First-principles data

DFT-PBEsol gives tungsten digermanide (I4/mmm) (at p = 3 GPa) a near-Fermi-level density of states (DOS, window half-width ≈ 0.2 eV) of 0.274 states/eV per atom and an average Fermi velocity of 4.675 10⁵ m/s.

DFT-r2SCAN gives Sc2CuAuO4 (P-6m2) (at p = 9 GPa) a theoretical lowest direct bandgap of 2.328 eV.

DFT (LDA) gives Ag4Zr3Ge2 (P-62m) (biaxial ε_∥ = -1%, (0001) plane) a volume per atom of 17.5 A^3/atom.

SevenNet-l3i5 (machine-learned potential) predicts that Pt2Al (P63/mmc) has a B_0 of 198 GPa.

HSEsol predicts that VNb2TaO10 (Pm) (uniaxial strain ε = -1% along [010]) has a theoretical lowest direct bandgap of 3.260 eV.

DFT-PBEsol predicts that Zn3S2Se (P3m1) (-1.5% biaxial strain in the (0001) plane) has a relative change in the (0001) interplanar spacing of 0.976 %.

SCAN gives CaCN2 (R-3m) a hole eff. mass (directional harmonic avg.) of 0.860 m_0.

PET-OMat-S (machine-learned potential) predicts that Ga2InN3 (I-4m2) ([001] axis strained by +2%, remaining dimensions unchanged) has a lowest zone-center optical phonon frequency (negative if imaginary) of 120.9 1/cm.

revPBE gives CsNaF2 (R-3m) (remark: doubtful) a hole eff. mass (directional harmonic avg.) of 2.463 m_0.

GFN1-xTB (tight binding) gives Ga5AlAs6 (R3) a volume per atom of 23.6 A^3/atom.

DFT-PBE predicts that SnPbSSe (Pmm2) has a unit cell dimension a of 4.245 Å, a cell length b of 6.041 Å, a c-axis length of 4.405 Å, a ρ of 6.424 g/cm3 and an average nearest-neighbor distance of 2.894 Å.

DFT-PBEsol gives Ni3Co2Si10 (Immm) (uniaxial strain ε = +1.6% along [010]) a near-Fermi-level density of states (DOS, window half-width ≈ 0.4 eV) of 0.172 states/eV per atom, an energy relative to the unstrained structure of 1.629 meV atom⁻¹ and a uniaxial stress σ (positive in tension) of 2.375 GPa.